DFT results

- arsenic pentoxide (space group P2_12_12_1), F_O: the study of a defect (r2SCAN, against HSE06's band edges, with one trapped carrier's self-interaction removed) defect's formation energy in mid-gap, under the growth that favours it -0.17 eV
- olivine magnesium orthosilicate, B_Si: the study of a defect (r2SCAN, against HSE06's band edges, with one trapped carrier's self-interaction removed) defect's formation energy in mid-gap, under the growth that favours it 0.45 eV